Within r2SCAN+U, LiVO3 in R-3 is found to have a D_calc of 3.64 g/cm³ and a decomposition energy (negative if stable) of -1 meV atom⁻¹. In the lab, LiVO3 (monoclinic, C2/c) shows a density of 3.0005 g/cm³.

Within r²SCAN, AlLaSrGeO₆ in No. 216 is found to have a D_calc of 6.40 g/cm³, a decomposition energy (negative if stable) of 30 meV atom⁻¹ and a cohesive energy of 6.07 eV/atom.

Ta₃Si in No. 62 was studied in r²SCAN, where its D_calc equals 14.07 g/cm³, its decomposition energy (negative if stable) equals 96 meV atom⁻¹, its cohesive energy equals 7.52 eV/atom and its density of states at the Fermi level equals 0.37 per eV per atom. In the lab, Ta3Si (PTi3 type, P42/n) shows a density of 14.11 g/cm³.

W₈Ta₃Na₃N₁₆ in No. 166 was studied in r2SCAN+rVV10, where its D_calc equals 11.55 g/cm³, its cohesive energy equals 6.49 eV/atom and its density of states at the Fermi level equals 0.184 per eV per atom.